Computed values

1. orthorhombic tungsten molybdenum chromium carbide (WMo3CrC5) (space group Amm2, #38), point defect Co_{Cr}, 1 in 5: PBEsol electronic DOS in a window of about ±0.4 eV centered on the Fermi energy 0.275 states/eV per atom